When Cu₂Ag₄GaSi (space group R3̄m, no. 166) is calculated with SevenNet-l3i5 (machine-learned potential) (remark: without LO-TO splitting), the highest-frequency Γ mode without LO–TO splitting is 193 cm⁻¹.
When CdCuO₂ (space group P4/mmm, no. 123) is calculated with LAK, the density of states within about 0.2 eV of the Fermi energy is 0.527 states/eV per atom and the average Fermi velocity is 3.659 10⁵ m/s.
We ran GGA-PBEsol on ZnHgSSe (space group R3m) (-1% uniaxial strain along [11-20]) and found that its avg. transverse strain εT is 0.340 %.
We ran GGA-PBE on an isolated sheet of TiSnSe₄ (-0.75% biaxial strain in its plane) and found that its density of states within about 0.2 eV of the Fermi energy is 0.197 states/eV per atom.
When PtPd₄ (space group R3̄m, no. 166) (-1% uniaxial strain along [0001]) is calculated with EAM (force field), the volume per atom is 14.6 A^3/atom.
When ordered Mg₀.₂₅Zn₀.₇₅O (space group Cm, no. 8) (at 5 GPa) is calculated with GGA-PBEsol, the lattice parameter a is 11.66 Å, the b lattice parameter is 3.223 Å, the lattice parameter c is 5.548 Å, the crystal density is 5.150 g/cc and the average nearest-neighbor distance ⟨dNN⟩ is 1.947 Å.
When lanthanum diantimonide (space group Cmce, no. 64) is calculated with LAK, the theoretical band-gap energy is 0.00 eV. When it is measured, the band gap is 0 eV (a metal, no gap).
We ran rVV10 on Nb₂Sn₂S₆TeSe (space group P3m1, no. 156) and found that its density of states within about 0.4 eV of the Fermi energy is 0.392 states/eV per atom.
When hcp Pd (space group P63/mmc) (+2% biaxial strain in the (10-10) plane) is calculated with PET-OMAD-S (machine-learned potential) (remark: without LO-TO splitting), the highest-frequency Γ mode without LO–TO splitting is 208 cm⁻¹.
When tetragonal barium titanate (+0.5% uniaxial strain along [001]) is calculated with GLLB-SC, the theoretical smallest direct gap is 4.122 eV. In experiments on unstrained BaTiO3 (tetragonal, P4mm), the smallest direct gap is 3.13 eV (single crystal, 298 K, from k^2 extrapolation, optical absorption edge).
When ordered InP₀.₅As₀.₅ (space group C2, no. 5) is calculated with GGA-PBE (remark: doubtful), the Debye temperature from elastic wave velocities is 239.7 K.
When pyrite-type TiO2 (space group Pa-3) is calculated with rigid-ion Morse (force field), the G_Hill is 106.1 GPa, the VRH Young's modulus is 277.3 GPa, the elastic modulus C11 is 387.8 GPa, the elastic modulus C12 is 164.3 GPa, the elastic modulus C44 is 102.5 GPa and the Poisson's ratio (Voigt–Reuss–Hill average) is 0.306. Measurements on TiO2 (P42/mnm) find a Poisson's ratio of 0.28 (296 K, purity 99.6%, sample density 4.01 g/cm3). Measurements on TiO2 (phase not stated) find a shear modulus of 112 GPa (298 K, isotropic average from single-crystal elastic constants) and a Young's modulus of 283 GPa (298 K, isotropic average from single-crystal elastic constants).
When ordered Ge₀.₅Si₀.₅O₂ (space group P2₁, no. 4) is calculated with GGA-PBE, the volume per atom is 15.5 A^3/atom.
When InAl₃B₂N₆ (space group P3m1, no. 156) is calculated with PET-MAD-S 1.6 (machine-learned potential), the elastic modulus C11 is 219.0 GPa, the elastic modulus C12 is 243.8 GPa, the elastic modulus C13 is 127.9 GPa, the elastic modulus C33 is 520.0 GPa and the elastic modulus C44 is 79.11 GPa.
We ran GGA-PBEsol on ordered In₀.₅Ga₀.₅P (space group P3m1, no. 156) and found that its lattice parameter a is 3.986 Å, its lattice parameter c is 6.594 Å, its crystal density is 4.511 g/cc, its average nearest-neighbor distance ⟨dNN⟩ is 2.405 Å, its d_min(P–first shell) is 2.357 Å and its longest P bond length in the first coordination shell is 2.545 Å.
When FeIrP (space group Amm2, no. 38) (-3% biaxial strain in the (001) plane) is calculated with GGA-PBE (remark: doubtful), the density of states within about 0.2 eV of the Fermi energy is 0.324 states/eV per atom and the spin polarization near EF is -55.86 %.